Calculated properties

According to r²SCAN0, a neutral O interstitial in CaSnBr4 [C2/m] (36-atom cell) has a calculated widest DOS gap near the Fermi level EF of 3.748 eV and a calculated gap between the highest occupied and lowest unoccupied levels of 3.748 eV.
At the HSE06 level, Mo3MgS4 [P-1] shows a calculated widest DOS gap near the Fermi level EF of 1.909 eV and a calculated gap between the highest occupied and lowest unoccupied levels of 1.909 eV.